First-principles data

hexagonal HgO
functional: LDA
remark: doubtful: it includes the strain energy of another functional's geometry
formation energy from the elements: -0.52 eV per atom
expt.: formation enthalpy = -90.5 kJ/mol (yellow, hexagonal)

TiSSe, atomically thin sheet
functional: GFN1-xTB (tight binding)
average in-plane Young's modulus of the sheet: 41.92 N/m